[DFT (r2SCAN)] Y4Ag2In5 (P2/m, no. 10): ρλ product along the least favorable axis = 22.9 ×10⁻¹⁶ Ω m²
[DFT (r2SCAN)] Sc8P4S3 (C2/m, no. 12): ρλ product along the least favorable axis = 29.0 ×10⁻¹⁶ Ω m²
[DFT (r2SCAN)] Zr4NiPt (I422, no. 97): ρλ product along the least favorable axis = 17.4 ×10⁻¹⁶ Ω m²
[DFT (r2SCAN)] Pd2AuBi2 (Immm): ρλ product along the least favorable axis = 21.2 ×10⁻¹⁶ Ω m²
[DFT (r2SCAN)] Mo2C (P-3m1, no. 164): ρλ product along the least favorable axis = 8.90 ×10⁻¹⁶ Ω m²
[DFT (r2SCAN)] Y2Pt3InGa4 (P-4m2, no. 115): ρλ product along the least favorable axis = 33.9 ×10⁻¹⁶ Ω m²
[DFT (r2SCAN)] Mg2Rh5ZnAs2 (P4/mbm, no. 127): ρλ product along the least favorable axis = 43.6 ×10⁻¹⁶ Ω m²
[DFT (r2SCAN)] Ti4Zn3Al (Pmmm): ρλ product along the least favorable axis = 22.0 ×10⁻¹⁶ Ω m²